DFT results

Calculations on TaTi3Mn8Al4 intermetallic (space group Pm-3m) with PBEsol+DMFT yield a highest long-lived on-site d-electron moment in the paramagnetic (PM) phase of 1.269 μ_B, a largest instantaneous d-electron local moment of 2.275 μ_B and a quasiparticle mass enhancement of 2.581.
With DFT-HSE06, we obtain for a neutral In vacancy (site 1 of 4) in CaCu4In8 (space group C2/m) (26-atom cell) a density of states N(E) averaged over approximately E_F ± 0.4 eV of 0.276 states/eV per atom.